Computed values

According to MS1, hexagonal LaB4C4 (space group P-6m2) has a DOS near EF (about ±0.2 eV) of 0.406 states/eV per atom.
At the r²SCAN level, monoclinic Hg3Cu7 (space group C2/m) (-1.5% [001] uniaxial strain) shows a DOS near EF (about ±0.2 eV) of 0.262 states/eV per atom and a uniaxial stress (tension positive) of -2.114 GPa.
According to r²SCAN, Hf2CS MAX phase has a DOS near EF (about ±0.2 eV) of 0.170 states/eV per atom.
At the AM05 level, orthorhombic NbMoPtAl5 (space group Pmm2) shows a DOS near EF (about ±0.2 eV) of 0.434 states/eV per atom.
According to HSE06, L12 TiAl3 (space group Pm-3m) (+1.5% biaxial strain in the (001) plane, other dimensions held) has a DOS near EF (about ±0.2 eV) of 0.462 states/eV per atom and a ⟨vF⟩ of 6.450 10⁵ m/s.
According to r²SCAN, Ni3Au4 (space group I4/mmm) has a DOS near EF (about ±0.2 eV) of 0.750 states/eV per atom, a DOS spin polarization near EF of -31.14 % and a largest local magnetic moment (spin contribution) of 0.668 μB.
At the vdW-DF level, rhombohedral GeSiC2 (space group R3m) shows a DOS near EF (about ±0.2 eV) of 0.166 states/eV per atom.
According to HSEsol+SOC, elemental bismuth-IV (space group Cmce) has a DOS near EF (about ±0.2 eV) of 0.485 states/eV per atom.